Calculated properties

Ca₃PdCu (010) (P2₁/m, No. 11), 6.3 Å thin film by r2SCAN → work function 2.69 eV